formula  space group  case  functional  result
monoclinic Cu₂V₂Se₃S₃  Pm  -0.75% uniaxial strain along [001]  r2SCAN+D3(BJ)  density of states within about 0.2 eV of the Fermi energy 0.539 states/eV per atom; strain energy Es 0.272 meV per atom; uniaxial tensile stress (negative in compression) -0.662 GPa
Hf4NbC5  I4/m  -  PBEsol  density of states within about 0.2 eV of the Fermi energy 0.205 states/eV per atom